First-principles data

crystal  symmetry  case  functional  remark  surface energy per unit area [J m⁻²]
ordered In0.4Al0.6P0.4As0.6  Imm2  (1 0 0) face, 4.1-Å-thick slab  r²SCAN  -  0.63
CsK4H5  C2/m  (100) surface, 11.7 Å film  r2SCAN+SOC  -  0.32
CdGaSbSe  R3m  (11-20) face, 10.8-Å-thick slab  GGA-PBEsol  -  0.42
AsCrTi  P-62m  (10-10) face, 17.0-Å-thick slab  r²SCAN  doubtful  1.62